Calculated properties

InAlB2Sb2P2 (Pmm2); PET-MAD-S 1.6 (machine-learned potential) (remark: doubtful: the cell and its end members may not have kept one structure); mixing energy relative to InAlB2P4 and InAlB2Sb4 in the Pmm2 structure: 51.98 meV/atom